Calculated properties

AuBaIn2Sn (Imm2) / DFT (r2SCAN) / reflectance (450 nm): 57 % / reflectance (550 nm): 54 % / reflectance (633 nm): 57 % / reflectance (650 nm): 58 %
Ca2CuZn5 (Cmcm) / DFT (r2SCAN) / reflectance (450 nm): 71 % / reflectance (550 nm): 74 % / reflectance (633 nm): 77 % / reflectance (650 nm): 77 %
RhPt5Zn4 (P4/mmm) / DFT (r2SCAN) / reflectance (450 nm): 57 % / reflectance (550 nm): 61 % / reflectance (633 nm): 61 % / reflectance (650 nm): 61 %
Hf2LaRh2 (I4/mmm) / DFT (r2SCAN) / reflectance (450 nm): 48 % / reflectance (550 nm): 51 % / reflectance (633 nm): 53 % / reflectance (650 nm): 53 %
AuLaSb (P6_3/mmc) / r²SCAN+rVV10 / reflectance (450 nm): 46 % / reflectance (550 nm): 51 % / reflectance (633 nm): 50 % / reflectance (650 nm): 50 %
Fe4Ta5V (P4/mmm) / DFT (r2SCAN) / reflectance (450 nm): 55 % / reflectance (550 nm): 54 % / reflectance (633 nm): 57 % / reflectance (650 nm): 57 %
Pt4Sc3 (R-3) / DFT (r2SCAN) / reflectance (450 nm): 45 % / reflectance (550 nm): 52 % / reflectance (633 nm): 56 % / reflectance (650 nm): 56 %
Mg2Pt9Y (P4/mmm) / DFT (r2SCAN) / reflectance (450 nm): 66 % / reflectance (550 nm): 59 % / reflectance (633 nm): 54 % / reflectance (650 nm): 55 %